Calculations on the reaction MoBr* → Mo* + Br* on Si-terminated tetragonal MoSi2(112) precovered with 7.3 Si per nm² (1.24 nm² surface supercell) with optB88-vdW//rev-vdW-DF2 (remark: the same calculation in rev-vdW-DF2 missed its lab check on clean surfaces' barriers; the search may have missed a lower arrangement of the layer; only an estimate, as no saddle converged) yield a barrier height from the adsorbed reactant to the transition state of 0.39 eV and a TS energy shift, covered minus clean surface, gas-referenced of -0.42 eV.

Calculations on the gas-phase dissociation TeCl(SMe) → TeCl + SMe with CCSD(T)//ωB97X-D3(BJ) (remark: not checked against measurements) yield a D_0 of 2.19 eV.

With HSE06 on r2SCAN geometries, we obtain for an O atom (bonded to 1 In, 1 Ga and 1 Zn; to 1 In, 1 Ga and 2 Zn without the defect; 3.99 Å from the defect) at interstitial H (charge +1; as a hydroxyl; nearest metals In at 2.4 Å, In at 2.6 Å, Ga at 2.7 Å, In at 3.1 Å and In at 3.3 Å) in amorphous indium gallium zinc oxide with an atomic ratio of In:Ga:Zn = 2:2:1 (remark: such values missed their lab check; a learned potential made the glass; includes a lasting rearrangement of the glass) an oxygen-17 quadrupolar coupling C_Q of 3.55 MHz.

Calculations on isopropoxodimethylaluminium adsorbed on a full inhibitor layer of acetylacetone (enol) (bound by Hacac → C5H7O2* + ½ H2; 2.7 per nm²), less one molecule per cell, on pristine W(110) (1.48 nm² supercell, gas pressure 10 Pa) with transition-state theory on rev-vdW-DF2//r2SCAN+rVV10 (remark: not checked against measurements; with estimated vibrations) yield a lg θeq for molecular adsorption at 250 °C, with no reactions considered of 0.0.

With LAK, we obtain for La₂TeI₂ (R-3m) (r2SCAN-optimized geometry) (remark: without dispersion, so weakly bound layers or chains may lie too far apart) a Fermi velocity averaged over the Fermi surface of 4.79 ×10⁵ m/s.

With B2GP-PLYP-D3(BJ)//ωB97X-D3(BJ), we obtain for the gas-phase ion-pair formation e⁻ + SiMe2(OSiH3) → SiMe2⁺ + SiH3O⁻ + e⁻ (remark: not checked against measurements) a thermochemical threshold at 0 K of 9.11 eV.

Calculations on HfCl4 adsorbed on a full inhibitor layer of benzaldehyde (bound by benzaldehyde → C7H5O* + ½ H2; 2.5 per nm²), less one molecule per cell, on pristine Ru(0001) (1.57 nm² surface unit cell) with rev-vdW-DF2//r2SCAN+rVV10 (remark: not checked against measurements) yield a molecular ΔE_ads (negative for binding) of -1.28 eV.

With optB88-vdW//rev-vdW-DF2, we obtain for the reaction AlH(CH3)2* + CuCl* → AlH(CH3)2Cl* + Cu* on Al-terminated θ-CuAl2(001) (remark: this method puts whole depositions too far uphill; an adsorbate has partly split; the surface itself rearranges) a reaction energy E_rxn, non-interacting separate adsorbates of -0.15 eV.

Calculations on V_O + 2 H near the a-Al₂O₃/a-SiO₂ interface (distance from interface 1 into the amorphous Al₂O₃: 1.2 Å) with DFT (r2SCAN) (remark: one site in one model; a nearby site is lower; a lower state of another sort isn't counted; includes a wider rearrangement of the stack; a lower structure may be missing; not checked against measurements) yield an Eb relative to 2 free H atoms (positive if bound), at fixed charge q = +2 of 4.82 eV and a binding energy of 2 H relative to free atoms (positive = bound), with the Fermi level at midgap of amorphous Al₂O₃ of 4.82 eV.

Calculations on the gas-phase dissociative electron attachment e⁻ + Ni(PMe3) → Ni⁻ + PMe3 with B2GP-PLYP-D3(BJ)//ωB97X-D3(BJ) (remark: not checked against measurements; the double hybrid and the other functionals disagree; a ground state's spin is unsure) yield a thermochemical threshold at 0 K of 1.35 eV.

With transition-state theory on HSE06-D3(BJ)//r2SCAN+rVV10, we obtain for CF3C2H4SH adsorbed on NH₂/NH-terminated amorphous Si₃N₄ (4.3 NH₂/nm², 4.3 NH/nm²) (1.16 nm² surface unit cell) (remark: not checked against measurements; one patch of a glass that a learned potential made; the slab has a lower form) an activation energy for molecular desorption from the Arrhenius equation at 250 °C of 0.76 eV, a base-10 logarithm of the rate constant for desorption of the intact molecule in s⁻¹ at 150 °C of 8.4, a base-10 logarithm of the rate constant for desorption of the intact molecule in s⁻¹ at 250 °C of 10.2, a base-10 logarithm of the rate constant for desorption of the intact molecule in s⁻¹ at 350 °C of 11.4 and a base-10 logarithm of the rate constant for desorption of the intact molecule in s⁻¹ at 450 °C of 12.2.

With r2SCAN+rVV10, we obtain for a free-standing (010) slab of monoclinic (P21/c) HfO₂ with 6 cation layers (O adatoms bound as peroxide, 2 per 26 Å² on each surface) (remark: not checked against measurements) a cation Bader charge averaged over cation layer 1 on both sides (layer 1 = outermost) of 2.63 e, a cation Bader charge averaged over cation layer 2 on both sides (layer 1 = outermost) of 2.65 e and a cation Bader charge averaged over cation layer 3 on both sides (layer 1 = outermost) of 2.65 e.

Calculations on H₃PO₄ attack on a Si(OSiH₃)(OH)F-OSiH₃ cluster representing SiO₂ with Si–O bond rupture in aqueous medium (3 additional explicit water molecules, 1 M etchant, associative mechanism) with PBE0-D3(BJ)/SMD//B3LYP-D4 (remark: this method missed its lab check; in ωB97M-V/SMD it lies below a neighboring minimum, so is no barrier from that side) yield an activation free energy from the separated reactants to the first transition state (Si–O bond formation) at 25 °C of 33.6 kJ/mol.

With a collision-limit estimate on ωB97M(2)//PBE0-D3(BJ), we obtain for the gas-phase reaction SiMe2(OMe)2 → SiMe(OMe)2 + Me (remark: not checked against measurements) an upper-limit estimate of log10(k∞ / s⁻¹) at T = 200 °C of -26.0, an upper-limit estimate of log10(k∞ / s⁻¹) at T = 300 °C of -18.2 and an upper-limit estimate of log10(k∞ / s⁻¹) at T = 400 °C of -12.8.

Calculations on the elementary step AlI₃* + CoCl₂* → AlClI₃* + CoCl* on Al/Co-terminated CoAl(110) with optB88-vdW//rev-vdW-DF2 (remark: this method puts whole depositions too far uphill; an adsorbate has partly split; the program warned about an electronic state) yield a reaction energy E_rxn, non-interacting separate adsorbates of 0.36 eV.

With optB86b-vdW, we obtain for a 5-layer stack of BN in Ab Bc Cb Bc Ab stacking (bottom-up stacking notation, uppercase anions) (remark: not checked against measurements) an a (constrained to the monolayer lattice constant aML) of 2.510 Å, an interlayer adhesion energy per interface of 25.42 meV/Å², a potential step (top vacuum minus bottom vacuum) of 0.0 mV and an out-of-plane 2D polarization (positive upward) of 0.000 pC/m.

Calculations on TaN (tantalum nitride) (P-6m2) (WC structure, sheared on the (0001) plane in the [1-100] direction with 4 GPa superimposed hydrostatic pressure, other stresses relaxed, stress and strain measured from the pressurized state) with DFT-PBEsol yield a τ_true(γ = 15.5%) of 30.0 GPa, a τ_true(γ = 17.5%) of 29.2 GPa and a τ_true(γ = 21%) of 26.1 GPa.

Calculations on wurtzite AlN with O on 6.25% of the anion sites and compensating vacancies on 2.08% of the cation sites ((0001) film at -3% biaxial strain, Al47N45O3 cell, single domain) with DFT (LDA) (remark: the same calculation in r2SCAN+rVV10 missed its lab check) yield a d33,f along the film normal of 2.52 pm/V.

Calculations on oxygen interstitial in melt-quenched amorphous InGaZnO₄ (270 K/ps) (at a site where it rests at charge 0 as a peroxide ion, with O bonded to Zn at 1.91 Å, Ga at 2.05 Å, and O bonded to Ga at 1.98 Å, Zn at 1.99 Å) with DD-PBE0 (remark: a learned potential made the glass; not checked against measurements, and a related check on crystals missed; a single hole may be bound too weakly; one site in one model) yield an acceptor level (0/1-) below Ec of 1.54 eV, a double acceptor level (1-/2-) below Ec of 1.53 eV, an acceptor ionization energy (0/1-) of 1.89 eV and a double acceptor level (1-/2-) above Ev of 1.90 eV.

Calculations on an As interstitial defect (Asᵢ) in MgO (magnesium oxide) (q = +3, defect density 1×10²⁰ cm⁻³, without phonon-carrier scattering) with r2SCAN + T-matrix and Boltzmann transport (remark: this method missed its lab check on dopants that give free carriers; the defect's scattering is probably a little low) yield a drop in κ_lat at room temperature of 46 % and an added lattice thermal resistivity Δ(1/κL) at room temperature of 16 m K/kW.

Calculations on an adatom of F on free-standing monolayer 2H-MoTe2 with rev-vdW-DF2 yield a most stable charge state for EF at midgap of -1 e.

With ωB97M-V//r2SCAN+rVV10, we obtain for the etch step (*NH)(*O)2SiF + H(g) → (*O)2SiHF + *NH• (H• breaking the Si-N back bond, from the Si side; NH in place of one of the site's O neighbours) on hydroxylated α-cristobalite SiO₂(101) with 4.9 single silanols per nm² (surface unit cell of 1.63 nm²) (remark: not checked against measurements; the product is barely a minimum) a reaction energy from the separated reactants to the product of 1.68 eV.

Calculations on the reaction MoCp2H2 → MoH2(C5H5)* + C5H5* (MoCp2H2 = bis(cyclopentadienyl)dihydridomolybdenum) on pristine Pt(111) (1.07 nm² surface unit cell) with r2SCAN+rVV10 (remark: its electronic state is in doubt) yield a Mo-C interatomic distance at the TS geometry (min. of 5 bonds broken in the reaction) of 2.63 Å, a longest of the 5 scissile Mo–C bond lengths in the TS geometry of 4.75 Å, a lower limit of the transition-state imaginary frequency of 86 cm⁻¹ and a ZPE correction to ETS (reference: separated reactants) of -0.11 eV.

With a collision-limit estimate on ωB97M(2)//PBE0-D3(BJ), we obtain for the gas-phase reaction GaMe2(OH) → GaMe(OH) + Me (remark: not checked against measurements) an upper-limit estimate of log10(k∞ / s⁻¹) at T = 200 °C of -16.7, an upper-limit estimate of log10(k∞ / s⁻¹) at T = 300 °C of -10.6 and an upper-limit estimate of log10(k∞ / s⁻¹) at T = 400 °C of -6.3.